DFT results

Crystal, Symmetry, Method, net magnetization [Bohr magnetons per atom]
Ba₃PdCd₃, C2/m, r2SCAN, 0.00